With r²SCAN+rVV10 with HSE06 band edges, we obtain for R-3c GaF3(01-12)/R-3 MgTiO3(01-12) an E_v(GaF3) - E_v(MgTiO3) of -2.69 eV and an E_c(GaF3) - E_c(MgTiO3) of -0.19 eV.
With r²SCAN+rVV10 with HSE06 band edges, we obtain for Fm-3m HfO2(111)/Cmce LaOS(110) an E_v(HfO2) - E_v(LaOS) of -3.04 eV and an E_c(HfO2) - E_c(LaOS) of -0.12 eV.